Calculations on the reaction O-H* + MoCp2H2 → O-MoH(C5H5)2* + H2 (MoCp2H2 = bis(cyclopentadienyl)dihydridomolybdenum) at a full inhibitor layer of (dimethylamino)trimethylsilane (bound by SiMe3(NMe2) + H* → SiC3H9* + C2H7N; 2.8 per nm²), less one molecule per cell, on amorphous SiO2 with 4.1 OH per nm² (1.45 nm² cell, gas at 10 Pa) with transition-state theory on optB88-vdW//r²SCAN+rVV10 (remark: not checked against measurements; a spectator ligand has slipped on or left its metal; one patch of a glass that a learned potential made; the slab has a lower form; with estimated vibrations) yield a log10(net TOF / s⁻¹) at 150 °C, without competing reactions of -17.6, a log10(net TOF / s⁻¹) at 250 °C, without competing reactions of -14.3 and a log10(net TOF / s⁻¹) at 350 °C, without competing reactions of -12.0. With r²SCAN+rVV10, we obtain for a top Hf atom (originally bonded to 6 O) carrying 1 SCH3 (the surface has 1 H on its O atoms) on bare monoclinic HfO2(-111) (1.31 nm² cell) a q_Bader(Hf) of 2.70 e, an overall QTAIM (Bader) charge of the ligands of -0.60 e, a Δz of the Hf atom (positive outward) of 0.04 Å, a shortest bond length between the Hf atom and the surface of 2.09 Å and a Nb(Hf–surface), remaining of 6. With TASK on r²SCAN geometries, we obtain for Si3Ge (P-4m2) with P on 1.56% of the Ge sites (1.9×10²⁰ cm⁻³) (ordered alloy, periodic array of neutral dopants, at the undoped r2SCAN lattice, no spin-orbit coupling) (remark: not checked against measurements) a M_rms·V_cell for dopant scattering of electrons (q = 0.40 Å⁻¹, states 0.20 eV from Ec) of 45 eV Å³. Calculations on the C + Cr system (two neutral atoms in free space) (lowest-energy state found, separate α and β spatial orbitals) with scalar-relativistic r²SCAN yield a net number of unpaired spins at a separation of 0.8 Å of 4, a net number of unpaired spins at a separation of 1 Å of 2, a net number of unpaired spins at a separation of 1.1 Å of 2, a net number of unpaired spins at a separation of 1.2 Å of 2 and a net number of unpaired spins at a separation of 1.3 Å of 2. With PBEsol on r²SCAN+rVV10 geometries, we obtain for Hf in place of Zr at the head-to-tail 90° domain wall on (011) in polar orthorhombic (Pca21) Hf0.5Zr0.5O2 (a twin that exchanges b and c, by the operation (a,c,b), cations ordered in planes that alternate along a, charge 0, defect at (0.5, 0.5, 0) of the non-polar parent's cell, one defect per 75 Å² of wall, wall moving with oxygen staying in its cation tetrahedron) (remark: not checked against measurements) a domain-wall step barrier through the defect, easier direction of 0.050 eV, an activation energy for the domain wall to step through the defect (harder direction) of 0.088 eV, an Ea for domain-wall motion past the defect (overall, easy direction) of 0.097 eV, an overall migration barrier of the domain wall past the defect in the harder direction of 0.098 eV and a total barrier to moving the same area of domain wall with no defect present of 0.068 eV. With detailed balance with unit sticking on rev-vdW-DF2, we obtain for Mo(111) with adsorbed BI3 (remark: this method missed its lab check on binding energies) a log10(kd/s⁻¹) for desorption at 200 °C of -9.8, a log10(kd/s⁻¹) for desorption at 300 °C of -5.4 and a log10(kd/s⁻¹) for desorption at 400 °C of -2.4. Calculations on acetylacetonate release AlH2(acac)* → AlH2* + acac* on ruthenium (0001) (acac: acetylacetonate) with rev-vdW-DF2 (remark: this method puts whole depositions too far uphill) yield a reaction energy at infinite separation of the adsorbed species of 1.03 eV. With LAK + Boltzmann transport with a constant mean free path, we obtain for BCl6Sc4 (space group Pbam, orthorhombic) (r²SCAN geometry, c < a < b setting) (remark: not checked against measurements) a [ρ(B) − ρ(0)]/ρ(0) (orbital, B ⊥ J, mean of three axes, Bλ = 100 T nm) of 0.28 %, a [ρ(B) − ρ(0)]/ρ(0) (orbital, B ⊥ J, mean of three axes, Bλ = 1000 T nm) of 19 %, a longitudinal orbital MR (three-axis average, field × mean free path = 100 T nm) of 0.12 % and a longitudinal orbital MR (three-axis average, field × mean free path = 1000 T nm) of 4.0 %. Calculations on the band of the O-H stretch of hydrogen-bonded OH bonded to Si (one mode per cell) at the reacting site after the step O-H* + SiMe3(NMe2) → O-SiMe3* + HNMe2 on 4H-SiC(0001) with 1 ML of OH atop the surface Si atoms (lateral cell size 1.0 nm²) with r²SCAN+rVV10 (remark: an idealized termination; the product may have lower forms) yield an ω_harm of 3739 cm^-1 and an ω_harm (D in place of H) of 2721 cm^-1. With PBEsol ΔSCF on r²SCAN+rVV10 geometries, we obtain for an O atom (bonded to Si and Ti of the surface) of reacted N2O (split into N2 (on Ti) and O (on Si and Ti)) on clean C54 TiSi2(001) surface (coverage = 0.64/nm2) (remark: its lab check passed, but had no case like this; the thin slab distorts; the surface is metastable, as it has a lower form; other products may be lower) a BE(O 1s) relative to the Fermi edge with single-line experimental calibration of 530.05 eV. Calculations on Cu/Cu(111), single adatom at an A-type step with alternating Cu and Co edge atoms with RPBE (remark: the added element's arrangement is assumed) yield an E(step foot) − E(terrace) of -0.551 eV. With LAK ΔSCF on r²SCAN geometries, we obtain for an O atom (neighbours Zn at 2.03 Å (which has 4 O), In at 2.12 Å (6 O), In at 2.26 Å (6 O), In at 2.42 Å (5 O); 3.22 Å from the defect) at interstitial H (charge -1; as H on metal; nearest metals In at 1.8 Å, Zn at 1.9 Å, Zn at 2.1 Å, Zn at 2.3 Å and In at 3.2 Å) in a-InGaZnO4 model prepared by cooling at 3 K/ps (remark: not checked against measurements; a learned potential made the glass; usually not the lowest form at this charge; includes a lasting rearrangement of the glass; without the cell's charged background, about 0.2 eV higher per unit of positive charge) an O 1s core-level shift (CLS) from the mean O binding energy in the pristine film of -0.19 eV.